Computed values

tetragonal Ti4GeSi (101) (space group P4/mcc), 7.7 Å thick film / DFT-PBEsol / density of states within about 0.2 eV of the Fermi level 0.958 states/eV per atom
monoclinic ZrHf3C2N2 (010) (space group C2/m), 6.5 Å thick film / DFT (LDA) / density of states within about 0.2 eV of the Fermi level 0.546 states/eV per atom
orthorhombic CuPd2Zr (100) (space group Pmmn), 9.1 Å thick film / r²SCAN+rVV10 / density of states within about 0.2 eV of the Fermi level 0.518 states/eV per atom
monoclinic TiZrSiGe (space group Pm) / vdW-DF3-opt2 / density of states within about 0.2 eV of the Fermi level 0.376 states/eV per atom